Calculated properties

Calculations on Al(CH<sub>3</sub>)<sub>2</sub>Cl + SiHCl<sub>3</sub> → Al(SiCl<sub>3</sub>)(CH<sub>3</sub>)<sub>2</sub> + HCl (silylation, gas phase) with transition-state theory with Eckart tunneling on PBE0-D3(BJ)//ωB97X-D3(BJ) (remark: not checked against measurements) yield a log10 rate constant (cm3 molecule-1 s-1, 100 °C, high-P limit) of -33.4, a log10 rate constant (cm3 molecule-1 s-1, 200 °C, high-P limit) of -29.4, a log10 rate constant (cm3 molecule-1 s-1, 300 °C, high-P limit) of -26.8 and a log10 rate constant (cm3 molecule-1 s-1, 400 °C, high-P limit) of -25.0.

With r2SCAN+rVV10, we obtain for a top Ga atom (originally bonded to 3 O) carrying 1 acac (the surface has 1 H on its O atoms) on clean (010) facet of β-Ga<sub>2</sub>O<sub>3</sub> (surface unit cell of 1.37 nm²) (remark: the surface is metastable, as it has a lower form) a Bader charge on Ga of 2.01 e, a Σq_Bader over the ligands of -0.64 e, an outward movement of the Ga atom of 0.46 Å, a shortest gallium–surface bond length of 1.82 Å and a number of surface atoms still bonded to the Ga atom of 3.